DFT results

Within r2SCAN meta-GGA, N_C substitutional defect at a 90° Shockley partial with C core in SiC (F-43m, cubic) (Burgers vector 1/6⟨112⟩, line along ⟨110⟩, glide plane (111), core structure: glide set, with the double-period reconstruction, one defect per 12.3 Å of line) (remark: this method missed its lab check in Si) is found to have a binding energy to the dislocation (positive = attractive) at a Fermi level 0.52 eV above the VBM of 0.46 eV and a binding energy to the dislocation (positive = attractive) at a Fermi level 1.72 eV above the VBM of 1.14 eV.